Calculated properties

formula, case, method, remark, zero-point contribution to ΔH_sub [kJ/mol]
sublimation 1/2 In2(mmp)2(Me)4(s) → InC7H17O2(g), "molecular solid, space group: P21/c, formula units per primitive cell: 2", rev-vdW-DF2, this method missed its lab check on differences between like compounds, -3.9
solid C4ClF10Sb (SMILES FC(F)(F)[C](F)(F)[Sb]([Cl])[C](F)(F)C(F)(F)F), "molecular solid, space group: P21/c, formula units per primitive cell: 4", rev-vdW-DF2, "this method missed its lab check on differences between like compounds; the crystal's bond lengths may be wrong, to judge by measurements", -2.1